Task: estimate the r²SCAN ΔSCF on r²SCAN+rVV10 geometries result for a surface Ga atom (bonded to 5 O; 1.8 Å below the surface's top heavy atom) of amorphous InGaZnO4 with 6.9 OH per nm² (remark: its lab check passed, but had no case like this; one small patch, and a learned potential made the glass; the surface is metastable, as it has a lower form; its calibration, in a metal, may not carry over).
Answer: vacuum-referenced Ga 2p3/2 core-level binding energy calibrated against one experimental peak 1122.26 eV